Simulation summary

CdSn3TeSe3 (space group Amm2, orthorhombic) by PET-MAD-S 1.6 (machine-learned potential) (remark: without LO-TO splitting) -> highest zone-center phonon frequency 157 cm⁻¹
VMn2Ge (space group P4/mmm, tetragonal) by SevenNet-0 (machine-learned potential) (remark: doubtful: it relaxed to a cell whose proportions differ from the given one's by over 8%; without LO-TO splitting) -> highest zone-center phonon frequency 213 cm⁻¹
Hf3TaAu8 (space group Immm, orthorhombic) by SevenNet-0 (machine-learned potential) (remark: without LO-TO splitting) -> highest zone-center phonon frequency 162 cm⁻¹
La3Pt2N3P2 (space group I4/mmm, tetragonal) by MACE-MPA-0 (machine-learned potential) (remark: without LO-TO splitting) -> highest zone-center phonon frequency 758 cm⁻¹
Fe2PtCo3Ir2 (space group Pmmm, orthorhombic) by MACE-MPA-0 (machine-learned potential) (remark: without LO-TO splitting) -> highest zone-center phonon frequency 227 cm⁻¹
PdCu4 (space group C2/m, monoclinic) by EAM (force field) (remark: without LO-TO splitting) -> highest zone-center phonon frequency 245 cm⁻¹
La3Sb2Te (space group P-3m1, trigonal) by HSE06 (remark: without LO-TO splitting) -> highest zone-center phonon frequency 147 cm⁻¹
GaAlPSb (space group P3m1), +2.25% shear strain between [0001] and [11-20] by PBEsol (remark: without LO-TO splitting) -> highest zone-center phonon frequency 416 cm⁻¹